Simulation summary

At the r²SCAN-D4//ωB97X-D3(BJ) level, the gas-phase electron-impact dissociative ionization e + Ir(O)H → IrO⁺ + H + 2e (remark: not checked against measurements) shows a thermodynamic energy threshold E_thr at 0 K of 12.48 eV.

According to r²SCAN+rVV10, a Pca2_1-phase Hf0.5Zr0.5O2(001) slab between two TaN(001) contacts held at the same potential (8 cation planes thick, ordered alloy, rock-salt TaN strained to fit the film, abrupt single-domain model, polarization counted from cubic fluorite, at the interface that the polarization points toward) (remark: not checked against measurements; the electrode is strained by up to 6.9%) has a N_contacts/A for Hf(film)–N(electrode) of 3.8 per nm², a minimum d(Hf–N) across the interface (film Hf, electrode N) of 2.28 Å, a mean contact distance between the film's hafnium and the electrode's nitrogen atoms of 2.29 Å, a N_contacts/A for Hf(film)–Ta(electrode) of 13.3 per nm², a minimum d(Hf–Ta) across the interface (film Hf, electrode Ta) of 3.07 Å and a mean contact distance between the film's hafnium and the electrode's tantalum atoms of 3.40 Å.

According to LAK on r²SCAN geometries, an O atom (bonded to 3 In; 1.68 Å from the defect) at an O vacancy holding two H (charge +2; as one H on metal and a hydroxyl; the missing O was bonded to 1 In and 2 Ga; nearest metals In at 1.8 Å, Ga at 1.8 Å, Ga at 2.7 Å, Ga at 2.9 Å and Ga at 3.5 Å) in amorphous In-Ga mixed oxide with a molar In-to-Ga ratio of 3:1 (remark: such values missed their lab check; a learned potential made the glass) has a ¹⁷O quadrupolar coupling constant C_Q of 4.36 MHz.

According to HSE06, a single O2 molecule in an interstitial position in amorphous 1:2 Ga-Zn oxide (void-adjacent site where it sits as triplet O2 in charge state 0, neither O bonded to a metal) (remark: a learned potential made the glass; not checked against measurements, and a related check on crystals missed; one site in one model) has an effective U parameter (correlation energy) of -0.13 eV.

According to r²SCAN, an O atom (bonded to 2 In and 2 Zn at 1.95 to 2.26 Å) in amorphous multicomponent oxide with In, Ga and Zn cations in a mole ratio of 4:2:3 (undefected host, quenched structure no. 2) (remark: such values missed their lab check; a learned potential made the glass) has a ¹⁷O quadrupolar coupling constant C_Q of -2.00 MHz and an asymmetry parameter η of the electric field gradient tensor of 0.34.

At the ωB97M-V//PBE0-D3(BJ) level, the gas-phase reaction SiCl(NMe2)3 → SiCl(NMe2)2 + NMe2 (remark: not checked against measurements) shows a bond dissociation enthalpy (BDE) at 298 K of 418.4 kJ mol⁻¹, a Δ_rG (298 K, 1 bar) of 360 kJ mol⁻¹, a Δ_rG (500 K, 1 bar) of 319 kJ mol⁻¹ and a Δ_rG (700 K, 1 bar) of 279 kJ mol⁻¹.

At the ωB97M-V//ωB97X-D3(BJ) level, the gas-phase reaction WCl5 + cyclo[NHSiH2NHSiH2] → W(cyclo[NSiH2NHSiH2])Cl4 + HCl (second reactant: a molecular model of a silazane ring of two Si; surface modeled: silicon nitride) (remark: not checked against measurements; a structure keeps a stray imaginary mode; strong spin-orbit coupling is left out) shows a molar reaction enthalpy Δ_rH at T = 298 K of -52.9 kJ mol⁻¹, a free enthalpy of reaction Δ_rG at 100 °C and 1 bar of -44.1 kJ mol⁻¹, a free enthalpy of reaction Δ_rG at 200 °C and 1 bar of -41.4 kJ mol⁻¹, a free enthalpy of reaction Δ_rG at 300 °C and 1 bar of -38.7 kJ mol⁻¹ and a free enthalpy of reaction Δ_rG at 400 °C and 1 bar of -36.0 kJ mol⁻¹.

At the PBEsol ΔSCF on r²SCAN geometries level, Ge on Si's site next to Mg on Si's site in α-quartz SiO2 [P3221] (charge -2, atom: Mg with 4 O at 1.88 to 1.92 Å, part of the defect) (remark: such values missed their lab check, which had only other elements; the frozen core may make Mg's shifts 10 to 20% too large) shows a Mg 2p binding energy minus that of magnesium substituting for silicon in charge state -2 of 0.10 eV.

According to rev-vdW-DF2//PBE0-D3(BJ), the gas-phase reaction Mo((CH3)3CN)2(N(CH3)2)2 → Mo((CH3)3CN)(N(CH3)2)2 + (CH3)3CN (remark: not checked against measurements; a ground state's spin is unsure; a species has a lower, rearranged form) has an enthalpy change for the reaction at 298 K of 497.0 kJ mol⁻¹.

At the optB88-vdW//rev-vdW-DF2 level, the loss of one Cl atom from adsorbed BHCl to the Cu(111) surface, leaving BH* and Cl* (remark: not checked against measurements) shows a reaction energy with each species adsorbed separately of 0.02 eV.

According to DD-PBE0 on r²SCAN geometries, an Li atom inserted into amorphous SiO2 (+1 charge state, Fermi level at the middle of the gap, averaged over supercells using the most stable site in each) (remark: not checked against measurements; a learned potential made the glass) has an E_sol vs. isolated Li atom of -3.93 eV.

At the ωB97X-D3(BJ) level, gaseous GaMeI2⁻ (doublet, anion of: diiodo(methyl)gallium) shows a zero point energy (ZPE) of 0.999 eV, a min. harmonic vib. freq. of 52 cm-1 and a maximum harmonic vibrational wavenumber of 3134 cm-1.